## amorphous indium gallium zinc oxide with an atomic ratio of In:Ga:Zn = 1:1:2, In atom (with a share of the trapped electrons; neighbours O at 2.14, 2.20, 2.31 and 2.34 Å; nearest metal Zn at 2.75 Å; 1.69 Å from the defect) at an O vacancy holding one H (charge -1; as H on metal; the missing O was bonded to 2 In and 2 Zn; nearest metals In at 1.7 Å, Zn at 1.9 Å, Zn at 2.0 Å, Zn at 2.6 Å and Zn at 3.3 Å)
LAK ΔSCF on r²SCAN geometries results
remark: not checked against measurements; a learned potential made the glass; it may ionize in a larger cell; metals trap two of the electrons, and in HSE06 such forms are almost never as stable as charge +1; includes a lasting rearrangement of the glass; without the cell's charged background, about 0.2 eV higher per unit of positive charge
In 3d core-level shift (CLS) from the mean In binding energy in the pristine film: -0.20 eV

## amorphous indium-gallium oxide (3:1 In:Ga), In atom (neighbours O at 2.07, 2.07, 2.12, 2.18 and 2.34 Å; nearest metal In at 3.08 Å; 3.35 Å from the defect) at interstitial H (charge +1; as a hydroxyl; nearest metals Ga at 2.3 Å, In at 2.6 Å, In at 2.8 Å, In at 3.0 Å and In at 3.0 Å)
r²SCAN ΔSCF results
remark: not checked against measurements; a learned potential made the glass; without the cell's charged background, about 0.2 eV higher per unit of positive charge
In 3d core-level shift (CLS) from the mean In binding energy in the pristine film: 0.15 eV

## amorphous indium gallium zinc oxide with an atomic ratio of In:Ga:Zn = 3:2:1, In atom (with a share of the trapped electrons; neighbours O at 2.07, 2.18, 2.22, 2.31 and 2.48 Å; nearest metal In at 2.87 Å; 4.16 Å from the defect) at interstitial H (charge -1; as a hydroxyl; nearest metals Zn at 2.5 Å, Ga at 2.5 Å, In at 2.7 Å, In at 2.8 Å and Ga at 3.0 Å)
HSE06 ΔSCF on r²SCAN geometries results
remark: not checked against measurements; a learned potential made the glass; metals trap two of the electrons, and in HSE06 such forms are almost never as stable as charge +1; without the cell's charged background, about 0.2 eV higher per unit of positive charge
In 3d core-level shift (CLS) from the mean In binding energy in the pristine film: -0.24 eV

## InGaZnO4 (P2/m), Li on Zn's site next to a vacancy of O, Ga and Zn ordered in rows, charge -1, on the O site with 1 Zn at 1.98 Å and 3 In at 2.15 to 2.17 Å, atom: In with 5 O at 2.22 to 2.27 Å, 2.0 Å from the defect
r²SCAN ΔSCF results
remark: such values missed their lab check, which had only other elements
ΔE_B(In 3d) relative to the same site in the perfect lattice: -0.57 eV
In 3d binding energy minus its site-averaged value in the defect-free lattice: -0.55 eV
initial-state term of ΔE_B(In 3d) (defective minus perfect crystal, same site): 0.01 eV
ΔE_B(In 3d) due to final-state effects (vs. the same site in the pristine host): -0.58 eV

## amorphous InGaZnO₄ with an amorphous Al₂O₃ overlayer, In atom (bonded to 4 O at 2.02 to 2.14 Å; 3.1 Å from the defect's centre; 0.7 Å into the amorphous InGaZnO4 from the interface) at an O vacancy with added N (charge +3; spin moment 2 μB; 2.7 Å into the amorphous InGaZnO4 from the interface) in a stack
HSE06 ΔSCF results
remark: atoms' shifts narrowly missed their lab check; one small model of the interface; the mean of any spin-split line; includes a wider rearrangement of the stack; atoms move off their sites
core-level shift (CLS) of In 3d from its mean binding energy inside the pristine (defect-free) amorphous InGaZnO₄: 1.56 eV

## amorphous indium gallium zinc oxide with an atomic ratio of In:Ga:Zn = 1:1:4, In atom (with a share of the trapped electrons; neighbours O at 2.16, 2.24 and 2.33 Å; nearest metal Zn at 2.65 Å; 4.11 Å from the defect) at an O vacancy holding one H (charge -1; as H on metal; the missing O was bonded to 1 Ga and 3 Zn; nearest metals Ga at 1.7 Å, Zn at 2.0 Å, Zn at 2.5 Å, Zn at 2.6 Å and Zn at 3.3 Å)
HSE06 ΔSCF on r²SCAN geometries results
remark: not checked against measurements; a learned potential made the glass; it may ionize in a larger cell; metals trap two of the electrons, and in HSE06 such forms are almost never as stable as charge +1; includes a lasting rearrangement of the glass; without the cell's charged background, about 0.2 eV higher per unit of positive charge
In 3d core-level shift (CLS) from the mean In binding energy in the pristine film: -0.37 eV

## amorphous indium gallium zinc oxide with an atomic ratio of In:Ga:Zn = 4:1:1, In atom (with a share of the trapped electrons; neighbours O at 2.10, 2.11, 2.11, 2.15 and 2.53 Å; nearest metal In at 2.88 Å; 6.21 Å from the defect) at interstitial H (charge -1; as a hydroxyl; nearest metals Zn at 2.2 Å, In at 2.4 Å, In at 2.6 Å, Ga at 2.7 Å and Zn at 3.2 Å)
r²SCAN ΔSCF results
remark: not checked against measurements; a learned potential made the glass; the structure isn't a minimum in HSE06; metals trap two of the electrons, and in HSE06 such forms are almost never as stable as charge +1; includes a lasting rearrangement of the glass; without the cell's charged background, about 0.2 eV higher per unit of positive charge
In 3d core-level shift (CLS) from the mean In binding energy in the pristine film: -0.35 eV

## amorphous In-Ga-Zn oxide (In:Ga:Zn = 2:3:1), In atom (with a share of the trapped electrons; neighbours O at 2.14, 2.18, 2.26 and 2.56 Å; nearest metal Ga at 2.63 Å; 1.39 Å from the defect) at an O vacancy (charge 0; the missing O was bonded to 1 In and 2 Ga; nearest metals In at 1.4 Å, Ga at 2.0 Å, Ga at 2.5 Å, Zn at 3.5 Å and Ga at 3.5 Å)
r²SCAN ΔSCF results
remark: not checked against measurements; a learned potential made the glass
In 3d core-level shift (CLS) from the mean In binding energy in the pristine film: -0.58 eV

## non-crystalline In₂O₃, In atom (with a share of the trapped electrons; neighbours O at 2.12, 2.17, 2.23 and 2.30 Å; nearest metal In at 3.02 Å; 2.59 Å from the defect) at interstitial H (charge -1; as a hydroxyl; nearest metals In at 2.6 Å, In at 2.7 Å, In at 2.7 Å, In at 2.8 Å and In at 2.9 Å)
HSE06 ΔSCF on r²SCAN geometries results
remark: not checked against measurements; a learned potential made the glass; it may ionize in a larger cell; metals trap two of the electrons, and in HSE06 such forms are almost never as stable as charge +1; without the cell's charged background, about 0.2 eV higher per unit of positive charge
In 3d core-level shift (CLS) from the mean In binding energy in the pristine film: -0.55 eV

## amorphous In-Ga-Zn oxide (In:Ga:Zn = 3:1:2), In atom (with a share of the trapped electrons; neighbours O at 2.10, 2.13 and 2.27 Å; nearest metal In at 2.98 Å; 2.0 Å from the defect) at an O vacancy holding one H (charge -1; as H on metal; the missing O was bonded to 4 In; nearest metals In at 1.9 Å, In at 2.0 Å, In at 2.3 Å, In at 2.3 Å and Ga at 3.5 Å)
LAK ΔSCF on r²SCAN geometries results
remark: not checked against measurements; a learned potential made the glass; metals trap two of the electrons, and in HSE06 such forms are almost never as stable as charge +1; without the cell's charged background, about 0.2 eV higher per unit of positive charge
In 3d core-level shift (CLS) from the mean In binding energy in the pristine film: -0.17 eV

## amorphous In-Zn oxide (In:Zn = 1:3), In atom (with a share of the trapped electrons; neighbours O at 2.08, 2.12, 2.22 and 2.33 Å; nearest metal In at 2.79 Å; 2.96 Å from the defect) at interstitial H (charge -1; as a hydroxyl; nearest metals Zn at 2.4 Å, Zn at 2.5 Å, Zn at 2.6 Å, Zn at 2.6 Å and Zn at 2.7 Å)
HSE06 ΔSCF on r²SCAN geometries results
remark: not checked against measurements; a learned potential made the glass; it may ionize in a larger cell; metals trap two of the electrons, and in HSE06 such forms are almost never as stable as charge +1; without the cell's charged background, about 0.2 eV higher per unit of positive charge
In 3d core-level shift (CLS) from the mean In binding energy in the pristine film: -0.32 eV

## amorphous indium gallium zinc oxide with an atomic ratio of In:Ga:Zn = 5:1:6, In atom (with a share of the trapped electrons; neighbours O at 2.17, 2.18, 2.21 and 2.52 Å; nearest metal Zn at 2.73 Å; 3.26 Å from the defect) at interstitial H (charge -1; as a hydroxyl; nearest metals Zn at 2.3 Å, In at 2.6 Å, In at 2.8 Å, Zn at 2.9 Å and In at 2.9 Å)
HSE06 ΔSCF on r²SCAN geometries results
remark: not checked against measurements; a learned potential made the glass; it may ionize in a larger cell; metals trap two of the electrons, and in HSE06 such forms are almost never as stable as charge +1; without the cell's charged background, about 0.2 eV higher per unit of positive charge
In 3d core-level shift (CLS) from the mean In binding energy in the pristine film: -0.72 eV